First-principles data

Compound & System & Functional & Remark & Binding energy offset of the ruthenium 3d5/2 photoemission peak from the substrate's own peak [eV] \\
\hline
bare RuAl(110) & surface Ru atom (bonded to H, 6 Al and 4 Ru; level with the adsorbate-free surface's top heavy atom) beside reacted RuCp2 (split into C10H9Ru (on Al and Ru) and H (on Ru)), coverage 1.00 per nm² & RPBE ΔSCF on r2SCAN+rVV10 geometries & its lab check passed, but had no case like this; other products may be lower & -0.08 \\